Computed values

Co<sub>2</sub>HfSi<sub>2</sub> (I4/mmm, tetragonal), +3% [110] uniaxial strain by HSE06 hybrid DFT -> density of states within about 0.2 eV of the Fermi level 0.293 states/eV per atom
Sr<sub>2</sub>CoSbO<sub>6</sub> (I4/m, tetragonal), lattice parameters set to Sr<sub>2</sub>CoBiO<sub>6</sub> values by BLYP -> density of states within about 0.2 eV of the Fermi level 0.702 states/eV per atom, spin polarisation near the Fermi level -76.62 %, largest spin moment on one atom 2.760 μB
PdAu<sub>2</sub> (C2/m, monoclinic), -3.6% [010] uniaxial strain, lateral dimensions fixed by DFT (PBEsol) -> density of states within about 0.2 eV of the Fermi level 0.357 states/eV per atom, uniaxial stress, positive in tension -8.677 GPa
BaRhSO<sub>6</sub> (P312, trigonal) by DFT (PBEsol) (remark: doubtful: the average over energy may be far from the value at the Fermi level itself, and can even change the other way) -> density of states within about 0.2 eV of the Fermi level 0.542 states/eV per atom
HfTi<sub>4</sub>MoSi<sub>4</sub> (P4/m, tetragonal), +1.2% [110] uniaxial strain by r2SCAN meta-GGA -> density of states within about 0.2 eV of the Fermi level 0.433 states/eV per atom, energy relative to the unstrained cell 1.642 meV/atom, uniaxial stress, positive in tension 3.154 GPa
Mo<sub>3</sub>Au<sub>5</sub> (Pmm2, orthorhombic) by WC -> density of states within about 0.2 eV of the Fermi level 0.498 states/eV per atom
V3Mo3Ge2 (Pmm2), on the lattice of V3Cr3Ge2 by SG4 -> density of states within about 0.2 eV of the Fermi level 0.353 states/eV per atom
VMnAl<sub>2</sub> (P4/mmm, tetragonal), -1.5% isotropic strain within the (001) plane by r2SCAN meta-GGA -> density of states within about 0.2 eV of the Fermi level 0.497 states/eV per atom, mean Fermi velocity 4.040 10⁵ m/s, spin polarisation near the Fermi level -25.34 %, largest spin moment on one atom 3.099 μB
TiNi5 (Cmmm), +0.75% biaxial strain in the (001) plane by r2SCAN meta-GGA -> density of states within about 0.2 eV of the Fermi level 1.044 states/eV per atom, energy relative to the unstrained cell 0.941 meV/atom, mean in-plane stress, positive in tension 1.792 GPa
PtPdHgIn (Pmmm, orthorhombic) by SCAN+rVV10 -> density of states within about 0.2 eV of the Fermi level 0.411 states/eV per atom, mean Fermi velocity 7.152 10⁵ m/s
Sc<sub>2</sub>FeAl<sub>4</sub>Sn<sub>2</sub> (I4/mmm, tetragonal) by revTPSS -> density of states within about 0.2 eV of the Fermi level 0.334 states/eV per atom
PtAuPb2 (P-3m1) by SCAN+rVV10 -> density of states within about 0.2 eV of the Fermi level 0.400 states/eV per atom, mean Fermi velocity 9.163 10⁵ m/s
Sc2STe2 (R-3m), -1.6% biaxial strain in the (0001) plane by r2SCAN+rVV10 -> density of states within about 0.2 eV of the Fermi level 0.101 states/eV per atom, energy relative to the unstrained cell 4.811 meV/atom, mean in-plane stress, positive in tension -1.709 GPa
MoNi<sub>5</sub>Al<sub>4</sub> (P4/mmm, tetragonal), +0.5% isotropic strain within the (001) plane by r2SCAN meta-GGA -> density of states within about 0.2 eV of the Fermi level 0.600 states/eV per atom, energy relative to the unstrained cell 0.225 meV/atom, mean in-plane stress, positive in tension 0.818 GPa
BaZnBi<sub>2</sub> (I4/mmm, tetragonal) by DFT-LDA -> density of states within about 0.2 eV of the Fermi level 0.149 states/eV per atom
NaRhF6 (R-3) by mBEEF (remark: doubtful: the cells may be in different spin or electronic states, so their differences needn't come from the stated change) -> density of states within about 0.2 eV of the Fermi level 0.650 states/eV per atom
RhNiPd<sub>4</sub> (Amm2, orthorhombic) by r2SCAN meta-GGA -> density of states within about 0.2 eV of the Fermi level 0.937 states/eV per atom, spin polarisation near the Fermi level -60.46 %, largest spin moment on one atom 1.307 μB
Ti<sub>2</sub>Fe<sub>2</sub>In (P4/mbm, tetragonal) by AM05 -> density of states within about 0.2 eV of the Fermi level 0.898 states/eV per atom, spin polarisation near the Fermi level -18.52 %, largest spin moment on one atom 1.484 μB
MgCdNi<sub>4</sub>Ga<sub>2</sub> (Cmmm, orthorhombic) by r2SCAN meta-GGA -> density of states within about 0.2 eV of the Fermi level 0.577 states/eV per atom
W<sub>3</sub>Mo<sub>2</sub>Ru<sub>3</sub> (Pm, monoclinic) by HSE06 hybrid DFT -> density of states within about 0.2 eV of the Fermi level 0.640 states/eV per atom
Lu4AsTe3 (Cmmm) by r2SCAN meta-GGA -> density of states within about 0.2 eV of the Fermi level 0.380 states/eV per atom
ZrV<sub>6</sub>Mn<sub>2</sub> (C2/m, monoclinic) by rMS-RPBEl -> density of states within about 0.2 eV of the Fermi level 1.052 states/eV per atom
AlMo<sub>5</sub> (Cmmm, orthorhombic), -0.75% isotropic strain within the (010) plane by DFT (PBEsol) -> density of states within about 0.2 eV of the Fermi level 0.772 states/eV per atom, energy relative to the unstrained cell 1.601 meV/atom, mean in-plane stress, positive in tension -2.368 GPa
Zr<sub>2</sub>SiC (P6<sub>3</sub>/mmc, hexagonal) by DFT (PBEsol) -> density of states within about 0.2 eV of the Fermi level 0.345 states/eV per atom, shear modulus (Hill average) 102.4 GPa, Young's modulus (Hill average) 253.9 GPa, elastic constant C11 277.9 GPa, elastic constant C12 88.62 GPa, elastic constant C13 111.0 GPa